Computed values

r2SCAN run on RhPd [P4/mmm, no. 123], on the lattice of RhNi finished: bulk resistivity at room temperature = 3.6 μΩ-cm
vdW-DF-cx run on Ta₄GaSi [I422, no. 97], on the lattice of Zr4GaSi finished: density of electronic states g(E) within roughly 0.2 eV on either side of the Fermi level = 0.667 states/eV per atom
HISS run on Co₂FeAl [Fm3̄m, no. 225], -2% biaxial strain in the (001) plane finished: average volume per atom = 11.4 Å³/atom
MACE-MPA-0+D3(BJ) (machine-learned potential) run on LuGeNO₂ [Imma, no. 74] finished: average volume per atom = 10.4 Å³/atom
Stillinger-Weber (force field) run on Cd₅S₄Se [Cm, no. 8] finished: shear modulus (VRH average) = 39.25 GPa, aggregate Young's modulus Y (VRH) = 96.52 GPa, Poisson's ratio (Hill) = 0.230, longitudinal sound velocity vl (polycrystalline) = 4.714 km s⁻¹, S-wave velocity of the polycrystalline material = 2.793 km s⁻¹, Debye temperature ΘD from the average sound velocity = 313.4 K
HISS run on B11 TiCu finished: lowest q = 0 optical phonon frequency ν_opt (minus sign if imaginary) = 190.3 cm-1
MACE-MPA-0 (machine-learned potential) run on TiMnAu₄ [Cmmm, no. 65] finished: Γ-point frequency of the computational cell's topmost phonon branch = 229.8 cm-1, energy relative to the composition-weighted average of MnAu₂ and TiAu₂ in their I4/mmm forms = -15.36 meV per atom
r2SCAN+rVV10 run on Sn₂SSeTe₂ [P3m1, no. 156] finished: elastic stiffness c33 = 27.42 GPa, elastic stiffness c44 = 8.45 GPa, Poisson's ratio (Hill) = 0.294
PBEsol run on KScTeSe [P1, no. 1] (remark: doubtful) finished: average electron effective mass = 0.64 mₑ
PET-MAD-S 1.6+D3(BJ) (machine-learned potential) run on β-tellurium(VI) oxide, -3% biaxial strain in the (0001) plane finished: E_strain = 12.25 meV per atom, average in-plane stress (tensile positive) = -6.141 GPa
SevenNet-l3i5 (machine-learned potential) run on Ca₄PbO₅ [I4/m, no. 87] finished: shear modulus (VRH average) = 56.31 GPa, aggregate Young's modulus Y (VRH) = 141.0 GPa, Poisson's ratio (Hill) = 0.252, longitudinal sound velocity vl (polycrystalline) = 5.849 km s⁻¹, S-wave velocity of the polycrystalline material = 3.367 km s⁻¹, Debye temperature ΘD from the average sound velocity = 451.8 K
r2SCAN run on tristrontium dibismuthide [P3̄m1, no. 164] finished: calculated min. direct gap = 0.676 eV
PBEsol run on GaAlB₂N₄ [Pm, no. 6] finished: bulk modulus K = 265 GPa
PBEsol run on NaLiHgSiSe₄ [I4̄, no. 82] finished: average electron effective mass = 0.17 mₑ
PBEsol run on Sn2GeSi [R3m], -1.5% biaxial strain in the (0001) plane finished: calculated band gap = 0.00 eV
optB88-vdW run on CaPbScIn [F4̄3m, no. 216] finished: average volume per atom = 26.7 Å³/atom
r2SCAN+rVV10 run on FeGeO3 [Pmma], on the lattice of CuGeO3 finished: average nearest-neighbor distance ⟨dNN⟩ = 1.801 Å, average of the 4 shortest interatomic distances from the Fe site = 1.985 Å
PBEsol run on ScAlGe [Cmcm, no. 63] finished: E_form = -0.65 eV/atom
PBEsol+SOC run on CoMoN2 [P63mc] finished: density of electronic states g(E) within roughly 0.2 eV on either side of the Fermi level = 0.934 states/eV per atom, max. atomic spin moment ms = 2.045 Bohr magnetons, max. abs. orbital moment on a single atom = 0.143 Bohr magnetons
SCAN run on Ta3WN4 [P-6m2] finished: density of electronic states g(E) within roughly 0.4 eV on either side of the Fermi level = 0.293 states/eV per atom
PBEsol run on GeS2 [I-42d], +1.5% biaxial strain in the (001) plane finished: lowest q = 0 optical phonon frequency ν_opt (minus sign if imaginary) = 88.78 cm-1
rVV10 run on Sr2MnI6 [P-31m] finished: magnetization M = 0.56 Bohr magnetons per atom
SCAN run on rock-salt TaC [Fm-3m] finished: calculated band gap = 0.00 eV
r2SCAN+D3(BJ)+SOC run on Ba₃SrNb₂O₉ [P3̄m1, no. 164], -3% biaxial strain in the (10-10) plane finished: E_strain = 16.61 meV per atom, average in-plane stress (tensile positive) = -5.867 GPa
PBEsol run on HfCo₂Ag [P4/mmm, no. 123] finished: longitudinal sound velocity vl (polycrystalline) = 5.055 km s⁻¹, S-wave velocity of the polycrystalline material = 2.764 km s⁻¹, Debye temperature ΘD from the average sound velocity = 382.8 K
WC run on HfNb₂Ti₃N₆ [P312, no. 149], on the lattice of HfNb2Mo3N6 finished: density of electronic states g(E) within roughly 0.4 eV on either side of the Fermi level = 0.504 states/eV per atom
r2SCAN run on Na₂PbZnF₆ [Fm3̄m, no. 225] finished: direction-averaged hole mass mh (harmonic mean) = 0.853 mₑ
HSE06 run on Cu3Au-type PtCu₃, +1.2% biaxial strain in the (001) plane finished: density of electronic states g(E) within roughly 0.2 eV on either side of the Fermi level = 0.283 states/eV per atom, E_strain = 1.506 meV per atom, average in-plane stress (tensile positive) = 1.376 GPa
HSE06 run on HfV₂C₂ [Immm, no. 71] finished: lowest q = 0 optical phonon frequency ν_opt (minus sign if imaginary) = 160.2 cm-1
r2SCAN+D4 run on Rb₂AuAgTe₂ [C2/m, no. 12] finished: direction-averaged hole mass mh (harmonic mean) = 0.835 mₑ
r2SCAN+rVV10 run on TaRhNi4 [F-43m], +1.5% biaxial strain in the (001) plane finished: density of electronic states g(E) within roughly 0.2 eV on either side of the Fermi level = 1.043 states/eV per atom, E_strain = 7.436 meV per atom, average in-plane stress (tensile positive) = 6.443 GPa
PBEsol run on MgAuZn₂Se₄ [I4̄2m, no. 121] (remark: without LO-TO splitting) finished: maximum zone-center phonon frequency (no LO-TO splitting) = 286 cm-1